{"compound": "Nb2IrCo3", "space_group": "P6_3/mmc, hexagonal", "system": "(10-10) face, 12.3 Å thick layer", "method": "DFT (r2SCAN)", "workfunction [eV]": 4.23}
{"compound": "TiSnNbS6", "space_group": "Cm, monoclinic", "system": "point defect Bi_{Sn}, doped with 25% bismuth", "method": "r²SCAN+D3(BJ)", "density of states N(E) averaged over approximately E_F ± 0.4 eV [states/eV per atom]": 0.303}
{"compound": "Pb2TeO5", "space_group": "P-1, triclinic", "system": "neutral point defect Te_{Pb} (site 2 of 2), 32-atom cell, μ_i = μ_i(pure element)", "method": "BLYP", "remark": "doubtful: it includes the strain energy of another functional's geometry", "formation enthalpy [eV]": 0.17}
{"compound": "Sc4Rh2PtGa", "space_group": "R-3m, rhombohedral", "system": "point defect Al_{Ga}, 1 out of 4", "method": "DFT (r2SCAN)", "density of states N(E) averaged over approximately E_F ± 0.4 eV [states/eV per atom]": 0.518}
{"compound": "Pd4Cu5", "space_group": "I4/mmm, tetragonal", "method": "MACE-MPA-0 (machine-learned potential)", "C44 [GPa]": 85.01, "Voigt-Reuss-Hill Poisson ratio ν_VRH": 0.350, "v_L (polycrystal) [km s⁻¹]": 4.562, "speed of sound (shear waves, polycrystal) [km s⁻¹]": 2.192, "elastic Debye temperature θ_D [K]": 306.9}
{"compound": "rock-salt titanium carbide", "space_group": "Fm-3m, cubic", "system": "point defect Cr_{Ti}, doped with 3.7% chromium", "method": "DFT (r2SCAN)", "density of states N(E) averaged over approximately E_F ± 0.4 eV [states/eV per atom]": 0.199}
{"compound": "MgCd3S2Se2", "space_group": "R3m", "system": "(11-20) surface, 6.3 Å film", "method": "DFT (r2SCAN)", "VBM depth below vacuum [eV]": 6.04}
{"compound": "HfZr2Cu", "space_group": "P4/mmm, tetragonal", "system": "neutral point defect Cu_{Zr}, 32-atom cell, μ_i = μ_i(pure element)", "method": "SevenNet-l3i5 (machine-learned potential)", "formation enthalpy [eV]": 1.15}
{"compound": "CdSiN2", "space_group": "I-42d, tetragonal", "system": "(110) face, 13.5 Å thick layer", "method": "HISS+SOC", "remark": "doubtful: it includes the strain energy of another functional's geometry", "surface energy per unit area [J/m^2]": 2.04}
{"compound": "PtAgCu2Al6", "space_group": "Cm, monoclinic", "method": "SevenNet-l3i5 (machine-learned potential)", "average volume per atom [Å3/atom]": 16.1}
{"compound": "MgIrCuAl", "space_group": "F-43m, cubic", "system": "neutral point defect V_{Al}, 32-atom supercell", "method": "DFT (r2SCAN)", "mean radial displacement of the defect's first coordination shell (positive outward) [Å]": 0.010, "maximum change in position of a host atom [Å]": 0.051}
{"compound": "HfNb2TiO8", "space_group": "Pmm2", "system": "neutral Nb vacancy (site 2 of 2), 24-atom cell, from the pure elements", "method": "DFT (PBEsol)", "formation enthalpy [eV]": 5.07}
{"compound": "half-Heusler LuPtSb", "space_group": "F-43m, cubic", "method": "hybrid DFT (HSE06)", "computed maximum gap around the Fermi energy [eV]": 0.440, "computed electronic gap between occupied and empty levels [eV]": 0.440}
{"compound": "lanthanum platinum bismuthide (LaPtBi)", "space_group": "P6_3mc, hexagonal", "system": "(11-20) face, 4.7 Å thick layer", "method": "r²SCAN+SOC", "conduction band minimum below the vacuum level [eV]": 3.56}
{"compound": "BeZn4S5", "space_group": "R3m, rhombohedral", "method": "DFT (r2SCAN)", "electron effective mass m* [mₑ]": 0.22}
{"compound": "Sn4SiGe3", "space_group": "Pmm2, orthorhombic", "system": "neutral point defect V_{Sn} (site 4 of 4), 32-atom supercell", "method": "DFT (r2SCAN)", "density of states N(E) averaged over approximately E_F ± 0.4 eV [states/eV per atom]": 0.206}
{"compound": "CoPt3", "space_group": "R-3m, rhombohedral", "system": "(11-20) face, 8.2 Å thick layer", "method": "DFT (r2SCAN)", "net magnetization [μ_B/atom]": 0.87}
{"compound": "Sn3Ge13", "space_group": "Cm, monoclinic", "method": "hybrid DFT (HSE06)", "computed electronic gap between occupied and empty levels [eV]": 0.138}
{"compound": "Rh2AsSb", "space_group": "P21/c", "system": "(001) surface, 14.4 Å film", "method": "DFT (PBEsol)", "workfunction [eV]": 4.76}
{"compound": "Sc5ZrAu4", "space_group": "P4/mmm, tetragonal", "system": "(110) face, 9.3 Å thick layer", "method": "mBEEF", "remark": "doubtful: it includes the strain energy of another functional's geometry", "surface energy per unit area [J/m^2]": 1.18}
{"compound": "LaNb2Al4", "space_group": "I4/mmm, tetragonal", "system": "(100) face, 10.5 Å thick layer", "method": "hybrid DFT (HSE06)", "remark": "doubtful: it includes the strain energy of another functional's geometry", "surface energy per unit area [J/m^2]": 1.66}
{"compound": "Sc2ZnN", "space_group": "Cmcm, orthorhombic", "method": "GAM", "density of states N(E) averaged over approximately E_F ± 0.2 eV [states/eV per atom]": 0.556}
{"compound": "Mg2Sn2GeO8", "space_group": "C2/m, monoclinic", "system": "(100) face, 15.0 Å thick layer", "method": "HISS", "computed E_gap [eV]": 5.29}
{"compound": "Pd8SbP2", "space_group": "C2/m", "system": "(100) surface, 10.6 Å film", "method": "hybrid DFT (HSE06)", "remark": "doubtful: the k-mesh, or the interpolation on it, may be too coarse", "workfunction [eV]": 4.76}
{"compound": "VZn3Ga3", "space_group": "R-3m, rhombohedral", "method": "DFT (PBEsol)", "average volume per atom [Å3/atom]": 15.3}
{"compound": "VIr8Ni2", "space_group": "C2/m, monoclinic", "system": "(100) face, 19.5 Å thick layer", "method": "MS1", "workfunction [eV]": 4.81}
{"compound": "V3W3Ge2", "space_group": "R32, rhombohedral", "system": "(10-10) face, 5.9 Å thick layer", "method": "vdW-DF3-opt2", "density of states N(E) averaged over approximately E_F ± 0.2 eV [states/eV per atom]": 1.066}
{"compound": "Ti5In", "space_group": "P-62m", "system": "(10-10) surface, 17.5 Å film", "method": "DFT (r2SCAN)", "computed E_gap [eV]": 0.00}
{"compound": "Ag3AuHg4S4", "space_group": "P-1", "method": "DFT (r2SCAN)", "remark": "doubtful: the cell and its end members may not have kept one structure", "mixing energy relative to AuHgS and AgHgS in the C2/m structure [meV per atom]": -1.559}
{"compound": "Mg3Rh2Cu", "space_group": "P4/mmm, tetragonal", "method": "DFT (r2SCAN)", "ΔH_f [eV/atom]": -0.39}
{"compound": "V2Sn2S5Se3", "space_group": "Pm, monoclinic", "system": "point defect Cl_{Se} (site 2 of 3), 1 out of 6", "method": "PET-OMat-S (machine-learned potential)", "remark": "doubtful: it includes the strain energy of another functional's geometry", "substitution energy [eV]": -1.46}
{"compound": "Cd2Hg3S2Te3", "space_group": "R3m, rhombohedral", "system": "(11-20) face, 6.6 Å thick layer", "method": "SevenNet-0 (machine-learned potential)", "surface energy per unit area [J/m^2]": 0.13}